formula  space group  method  remark  formation energy per atom [eV atom⁻¹]
lithiowodginite (LiTa3O8)  -  MACE-MPA-0 (machine-learned potential)  -  -2.97
SrLaAg2As2  P-3m1  DFT-PBEsol  -  -0.81
Lu2FeZnO6  R-3  mBEEF  doubtful: it includes the strain energy of another functional's geometry  -2.56
Zr2TaRu6Al3  Cmmm  mBEEF  doubtful: it includes the strain energy of another functional's geometry  -0.80
Hf3NbC2N2  P4mm  DFT-r2SCAN  -  -1.36
PdRh3  P4/mmm  DFT-r2SCAN  -  0.05
Sc4PN3  Pm-3m  RPA@r2SCAN  -  -1.59
WCu2Al  P4mm  DFT-HSE06  doubtful: it includes the strain energy of another functional's geometry  0.06